Ti2AlC MAX phase (P63/mmc); DFT-LDA; average volume per atom 13.3 Å³ per atom